Compound; Symmetry; Case; Theory; Remark; Result
CdSnZn2Te4; I-4; -; HSE06; -; electron band mass 0.23 m_0
GeSi7; Pmm2, #25; boron atom occupying a silicon lattice site (site 2 of 5), 1 in 28; optPBE-vdW; -; "calculated widest band gap in the vicinity of the Fermi level 0.385 eV; calculated E_LUMO − E_HOMO 0.000 eV"
Sc3GeS2; Immm; (001) surface, 11.2 Å film; r²SCAN; -; workfunction 2.63 eV
ScInS2; P63/mmc, #194; phosphorus atom occupying a sulfur lattice site, 1 in 16; r2SCAN+D3(BJ); doubtful: the cells may differ in a second way, such as a distortion that only some of them made, so their differences needn't come from the stated change; substitutional energy 2.32 eV
PtZnIn; F-43m; (110) surface, 6.5 Å film; r²SCAN; -; "average nearest-neighbour interatomic distance 2.615 angstrom; slab thickness between the outermost nuclei 4.491 angstrom; closest atom–atom distance 2.576 angstrom"
CoAgAl2(100) surface; I-4m2, #119; 5.5 Å film; PBEsol; -; surface energy 1.76 J m-2
MgVI4; P2/m, #10; ultrathin sheet, 2 layers; HISS; -; total magnetic moment per atom 0.50 μB/atom
NaAsS2(001) surface; C2/c, #15; 8.2 Å film; HSE06; -; "average nearest-neighbour interatomic distance 2.390 angstrom; slab thickness between the outermost nuclei 5.838 angstrom; closest atom–atom distance 2.172 angstrom"